With PBEsol+SOC, we obtain for a Mo substitutional on P in Ag3 P1 Se4 in P-43n, No. 218 (site fraction 1/4) (remark: doubtful) a total spin moment per cell of 0.404 Bohr magnetons, a maximum spin magnetic moment on a single atom of 0.269 Bohr magnetons and a maximum magnitude of the site-projected orbital moment of 0.005 Bohr magnetons.

Calculations on a neutral missing F atom (site 5 of 6) in Cu1 F11 Na1 Zr2 in P-1, No. 2 (30 atoms per supercell) with r2SCAN+rVV10 (remark: doubtful) yield a total spin moment per cell of 0.003 Bohr magnetons and a maximum spin magnetic moment on a single atom of 0.449 Bohr magnetons.

Calculations on a Te substitutional on vanadium in zircon-type scandium vanadate in I4_1/amd, No. 141 (site fraction 1/8) with DFT-r2SCAN yield a total spin moment per cell of 1 Bohr magnetons and a maximum spin magnetic moment on a single atom of 0.160 Bohr magnetons.

Calculations on a neutral missing Ti atom in Cu4 Mg1 Ti1 in P4/mmm, No. 123 (24 atoms per supercell) with DFT-r2SCAN (remark: doubtful) yield a total spin moment per cell of 1.333 Bohr magnetons.

Calculations on a Fe substitutional on Ga in gallium(II) sulfide (GaS) in R-3m, No. 166 (site fraction 1/14) with DFT-r2SCAN yield a total spin moment per cell of 5 Bohr magnetons and a maximum spin magnetic moment on a single atom of 3.616 Bohr magnetons.

Calculations on a Rb substitutional on Ba in Ba1 Cu4 O4 in P4/nbm, No. 125 (site fraction 1/4) with DFT-HSE06 yield a total spin moment per cell of 9 Bohr magnetons and a maximum spin magnetic moment on a single atom of 0.459 Bohr magnetons.

Calculations on a neutral Ru-on-Al antisite (8-fold site) in Ru2CoAl3 in P4/nmm (24-atom cell) with DFT (LDA) (remark: doubtful) yield a total spin moment per cell of 0.902 Bohr magnetons.

With DFT (LDA), we obtain for a neutral Ga vacancy (site 6 of 6) in Ga6Se5S in P3m1 (36-atom cell) (remark: doubtful) a total spin moment per cell of 0.001 Bohr magnetons and a maximum spin magnetic moment on a single atom of 0.000 Bohr magnetons.